Computed values

Co2Sn3Pb (space group Fmm2); HSE06 (remark: doubtful: the cell and its end members may not have kept one structure); energy of mixing from CoSn2 and CoPb2 in the I4/mcm structure: 22.39 meV/atom